According to DFT (PBEsol), TiMoN (space group Imma) has a first-shell N bond distance (max.) of 2.128 angstrom. At the DFT (PBE) level, HfZrTi2N4 (space group Pmmm) (-0.8% biaxial strain in the (010) plane) shows a first-shell N bond distance (max.) of 2.224 angstrom and a strain along the (010) plane normal of 0.307 %. According to DFT (PBEsol), In2GaAlN4 (space group Pc) (-1.6% biaxial strain in the (001) plane) has a first-shell N bond distance (max.) of 2.147 angstrom and a strain along the (001) plane normal of 0.894 %. According to r2SCAN+rVV10, Al3B4N7 (space group Cm) (at 4 GPa) has a first-shell N bond distance (max.) of 1.576 angstrom and a volumetric strain of -8.356 %. At the r2SCAN meta-GGA level, TaNb4CN4 (space group Amm2) shows a first-shell N bond distance (max.) of 2.274 angstrom. According to r2SCAN meta-GGA, Sr2CrN3 (space group P-1) (at 3 GPa) has a first-shell N bond distance (max.) of 1.873 angstrom and a volumetric strain of -2.910 %. At the r2SCAN meta-GGA level, In3AlN4 (space group Pm) (+3% biaxial strain in the (001) plane) shows a first-shell N bond distance (max.) of 2.255 angstrom and a strain along the (001) plane normal of -2.312 %. At the DFT (PBEsol) level, CrTiCN (space group Cm) (-0.75% biaxial strain in the (001) plane) shows a first-shell N bond distance (max.) of 2.095 angstrom and a strain along the (001) plane normal of 0.439 %. According to DFT (PBE), Al5NP4 (space group Imm2) (-0.8% uniaxial strain along [010]) has a first-shell N bond distance (max.) of 2.117 angstrom and an average transverse strain of 0.227 %. At the DFT (PBEsol) level, Y6ScGaN8 (space group C2/m) (+3% uniaxial strain along [010]) shows a first-shell N bond distance (max.) of 2.432 angstrom and an average transverse strain of -0.794 %. According to DFT (PBE), Sc2AlGa3N6 (space group Cm) (at 1.5 GPa) has a first-shell N bond distance (max.) of 2.218 angstrom and a volumetric strain of -1.523 %. According to DFT (PBEsol), TiNbN2 (space group C2/m) (+1.5% uniaxial strain along [010]) has a first-shell N bond distance (max.) of 2.197 angstrom and an average transverse strain of -0.420 %. At the r2SCAN meta-GGA level, Sc2AlN3 (space group Immm) (-3% biaxial strain in the (001) plane) shows a first-shell N bond distance (max.) of 2.249 angstrom and a strain along the (001) plane normal of 1.441 %. At the DFT (PBEsol) level, In2AlN2As (space group Pm) (-1.6% biaxial strain in the (010) plane) shows a first-shell N bond distance (max.) of 2.353 angstrom and a strain along the (010) plane normal of 1.305 %. According to DFT (PBEsol), CuAlNBr (space group I212121) (+1.6% biaxial strain in the (001) plane) has a first-shell N bond distance (max.) of 1.928 angstrom and a strain along the (001) plane normal of -1.533 %. At the DFT (PBEsol) level, B3NP2 (space group Imm2) (+2% biaxial strain in the (100) plane) shows a first-shell N bond distance (max.) of 1.734 angstrom and a strain along the (100) plane normal of -0.478 %. According to DFT (PBEsol), SnGe3Si2N8 (space group Pm) (+2% biaxial strain in the (001) plane) has a first-shell N bond distance (max.) of 2.015 angstrom and a strain along the (001) plane normal of -1.535 %. According to r2SCAN+D3(BJ), AlBN2 (space group Pmm2) (at 4 GPa) has a first-shell N bond distance (max.) of 1.732 angstrom and a volumetric strain of -8.862 %. At the DFT-LDA level, In2Al2N3P (space group Pmm2) (-1.5% uniaxial strain along [100]) shows a first-shell N bond distance (max.) of 2.168 angstrom and an average transverse strain of 0.509 %. At the r2SCAN meta-GGA level, Ta3N5 (space group Imm2) (-1.5% biaxial strain in the (001) plane) shows a first-shell N bond distance (max.) of 2.313 angstrom and a strain along the (001) plane normal of 0.690 %. According to r2SCAN meta-GGA, B3N2P (space group Imm2) has a first-shell N bond distance (max.) of 1.667 angstrom. According to r2SCAN meta-GGA, Si5GeN8 (space group Cc) (-1.6% uniaxial strain along [100]) has a first-shell N bond distance (max.) of 1.840 angstrom and an average transverse strain of 0.388 %. According to DFT (PBE), Ti2CN (space group Pmm2) (+2.4% biaxial strain in the (100) plane) has a first-shell N bond distance (max.) of 2.209 angstrom and a strain along the (100) plane normal of -0.913 %. At the DFT (PBE) level, Ti5Nb2N7 (space group C2/m) (+2.25% biaxial strain in the (010) plane) shows a first-shell N bond distance (max.) of 2.227 angstrom and a strain along the (010) plane normal of -1.449 %. According to DFT (PBE), Nb3N5 (space group Cmcm) (+1.2% uniaxial strain along [100]) has a first-shell N bond distance (max.) of 2.298 angstrom and an average transverse strain of -0.434 %. According to DFT (PBEsol), Ge3Si3N8 (space group Cc) (+2% biaxial strain in the (001) plane) has a first-shell N bond distance (max.) of 1.889 angstrom and a strain along the (001) plane normal of -1.155 %. According to DFT (PBEsol), Co3Ni3Cd2N2 (space group Pmmm) (+1.5% uniaxial strain along [100]) has a first-shell N bond distance (max.) of 1.917 angstrom and an average transverse strain of -0.431 %. According to DFT (PBEsol), Ti4V3MoN4 (space group Pmm2) has a first-shell N bond distance (max.) of 2.096 angstrom. According to r2SCAN meta-GGA, Hf2Zr2NbC3N2 (space group Imm2) has a first-shell N bond distance (max.) of 2.346 angstrom. According to DFT (PBE), Zn2HfSnN4 (space group Pc) (+1.5% uniaxial strain along [010]) has a first-shell N bond distance (max.) of 2.105 angstrom and an average transverse strain of -0.468 %. At the DFT (PBE) level, GeSi2N4 (space group Pm) (+1.2% biaxial strain in the (100) plane) shows a first-shell N bond distance (max.) of 1.859 angstrom and a strain along the (100) plane normal of -0.904 %. At the DFT (PBE) level, WMo3N2 (space group Imm2) (+1.6% biaxial strain in the (100) plane) shows a first-shell N bond distance (max.) of 2.163 angstrom and a strain along the (100) plane normal of -0.799 %.